RaInO6I (P312) was studied in hybrid DFT (HSE06), where its formation energy equals -1.42 eV/atom.
AgInRuH6 (P312) was studied in DFT-PBEsol, where its formation energy equals 0.08 eV/atom.
Within DFT (r2SCAN), Cd2Zn3S3Se2 (Imm2) is found to have a formation energy of -0.86 eV/atom.
ScNaTe2 (R3m) was studied in hybrid DFT (HSE06), where its formation energy equals -1.33 eV/atom.
Within optB86b-vdW, IrSn2 (Fm-3m) is found to have a formation energy of -0.28 eV/atom.
Within DFT-PBEsol, HfPdCuIn (F-43m) is found to have a formation energy of -0.47 eV/atom.
tetragonal silicon disulfide was studied in DFT (r2SCAN), where its formation energy equals -0.76 eV/atom. When SiS2 (Ibam) is measured, the formation enthalpy is -250.6 kJ/mol (298 K).
Within DFT (r2SCAN), BaSrCuO2Se (I4/mmm) is found to have a formation energy of -2.03 eV/atom.
Ag2PbSiS2Se2 (C2) was studied in hybrid DFT (HSE06), where its formation energy equals -0.47 eV/atom.
Cu3Sn (Pm-3m) was studied in SevenNet-0 (machine-learned potential), where its formation energy equals 0.02 eV/atom. Measurements on Cu3Sn (orthorhombic Cu3Ti type, Pmmn) find a formation enthalpy of -32.8 kJ/mol.
Mg2SnSiP4 (I-4) was studied in TM (remark: doubtful: it includes the strain energy of another functional's geometry), where its formation energy equals -0.36 eV/atom.
Within PET-OMAD-S (machine-learned potential), Cu2SnSiAs4 (I-42m) is found to have a formation energy of 0.02 eV/atom.
Within DFT-PBEsol, Sc2ZnAl3 (Pmm2) is found to have a formation energy of -0.47 eV/atom.
ZrV2C2 (R-3m) was studied in DFT (LDA), where its formation energy equals -0.54 eV/atom.
Within hybrid DFT (HSE06), CsRbLi2HfSe4 (P2) is found to have a formation energy of -1.46 eV/atom.
Ge7SSe5Te (R3m) was studied in MS0 (remark: doubtful: it includes the strain energy of another functional's geometry), where its formation energy equals -0.12 eV/atom.
Within DFT (r2SCAN), Sc2Te (I4/mmm) is found to have a formation energy of -0.89 eV/atom.
Within hybrid DFT (HSE06), HfNiP (P63/mmc) is found to have a formation energy of -1.20 eV/atom.
Pb4CdSe5 (I4/m) was studied in BLYP, where its formation energy equals -0.58 eV/atom.
ZrMo2B2 (I4/mmm) was studied in LDA+SOC (remark: doubtful: it includes the strain energy of another functional's geometry), where its formation energy equals -0.44 eV/atom.
La3Mg2Ga (P-3m1) was studied in PET-MAD-S 1.6 (machine-learned potential), where its formation energy equals -0.30 eV/atom.
Within DFT-PBEsol, InGa4NAs4 (R3m) is found to have a formation energy of -0.21 eV/atom.
Within r2SCAN+D3(BJ), K2HfTeO6 (Fm-3m) is found to have a formation energy of -2.35 eV/atom.
Within MACE-MPA-0 (machine-learned potential), Ag2CaSiTe4 (I-42m) is found to have a formation energy of -0.46 eV/atom.